Computed values

According to DFT-HSE06, AuCm₃O₆ [P-1] has a computed electronic band gap of 2.6 eV.
At the DFT-r2SCAN level, VMn₂B₄ [Immm] shows a real part of the dielectric function at 633 nm of 2.9 and an imaginary part of the dielectric function at 633 nm of 23.
According to r²SCAN+rVV10, La5GaSe8 [I-4] has a valence-band separation E_v1 − E_v2 of 0.76 eV.
According to r²SCAN+rVV10, Cs₂Mo₂O₇ [C2/m] has an average Bader volume of Cs of 36.7 Å^3, an average Bader volume of Mo of 11.9 Å^3 and an average Bader volume of O of 20.0 Å^3.